{"formula": "4H-SiC", "sg": "P63mc", "case": "Mg on Si's site next to Si on C's site, 4H polytype, charge +1, spin 1/2, on the hexagonal site of Si and the quasi-cubic site of C, about Cs symmetry, nucleus: Mg with 6 C at 1.97 to 2.59 Å and 5 Si at 2.32 to 2.54 Å, part of the defect, 2.46 Å from the atom with the most spin", "xc": "hybrid DFT (HSE06)", "remark": "this charge is never the stable one", "C_Q(²⁵Mg) [MHz]": -10.3, "η": 0.63, "net spin within the atom's Voronoi cell [electrons]": 0.004, "p-orbital spin population in the atom's PAW sphere [electrons]": 0.001, "N_d↑ − N_d↓ in the atom's PAW sphere [electrons]": 0.001}